[DFT (PBEsol)] rhombohedral Sc2YS [R-3m, No. 166]: second-order elastic constant C13 = 31.56 GPa, second-order elastic constant C33 = 131.5 GPa, second-order elastic constant C44 = 18.45 GPa, Poisson's ratio νH in the Hill approximation = 0.301, longitudinal sound velocity vl (polycrystalline) = 5.059 km/s, transverse elastic wave velocity in the polycrystal = 2.699 km/s
[r2SCAN meta-GGA] Al4GaSb5 [I-4]: second-order elastic constant C13 = 40.04 GPa, second-order elastic constant C33 = 86.02 GPa, second-order elastic constant C44 = 41.40 GPa, Poisson's ratio νH in the Hill approximation = 0.253, empirical Vickers hardness estimate = 4.949 GPa, longitudinal sound velocity vl (polycrystalline) = 4.728 km/s
[r2SCAN meta-GGA] V2NbCo3 [P4/mmm] (remark: doubtful: it relaxed to a cell whose proportions differ from the given one's by over 8%): second-order elastic constant C13 = 161.0 GPa, second-order elastic constant C33 = 305.6 GPa, second-order elastic constant C44 = 107.2 GPa, max. atomic spin moment ms = 1.610 μB, Poisson's ratio νH in the Hill approximation = 0.304, longitudinal sound velocity vl (polycrystalline) = 6.362 km/s
[DFT (PBEsol)] trigonal Fe9Al2In [P-3m1, No. 164]: second-order elastic constant C13 = 92.99 GPa, second-order elastic constant C33 = 356.4 GPa, second-order elastic constant C44 = 52.41 GPa, max. atomic spin moment ms = 2.380 μB, Poisson's ratio νH in the Hill approximation = 0.354, longitudinal sound velocity vl (polycrystalline) = 5.839 km/s
[DFT (PBEsol)] tetragonal Sr2NiO3Br [P4/nmm, No. 129]: second-order elastic constant C13 = 15.84 GPa, second-order elastic constant C33 = 21.96 GPa, second-order elastic constant C44 = 16.10 GPa, max. atomic spin moment ms = 0.619 μB, Poisson's ratio νH in the Hill approximation = 0.204, longitudinal sound velocity vl (polycrystalline) = 3.700 km/s
[r2SCAN meta-GGA] tetragonal Sr2RhMnN [P4/mmm, No. 123]: second-order elastic constant C13 = 35.91 GPa, second-order elastic constant C33 = 252.1 GPa, second-order elastic constant C44 = 36.14 GPa, max. atomic spin moment ms = 4.278 μB, Poisson's ratio νH in the Hill approximation = 0.268, longitudinal sound velocity vl (polycrystalline) = 4.577 km/s
[DFT (PBEsol)] rhombohedral Zr2BiAs [R-3m, No. 166]: second-order elastic constant C13 = 84.68 GPa, second-order elastic constant C33 = 155.3 GPa, second-order elastic constant C44 = 81.80 GPa, Poisson's ratio νH in the Hill approximation = 0.285, longitudinal sound velocity vl (polycrystalline) = 4.504 km/s, transverse elastic wave velocity in the polycrystal = 2.469 km/s
[DFT (PBEsol)] MnAgGa2Te4 [I-42m]: second-order elastic constant C13 = 37.06 GPa, second-order elastic constant C33 = 50.72 GPa, second-order elastic constant C44 = 20.69 GPa, max. atomic spin moment ms = 3.908 μB, Poisson's ratio νH in the Hill approximation = 0.379, longitudinal sound velocity vl (polycrystalline) = 3.146 km/s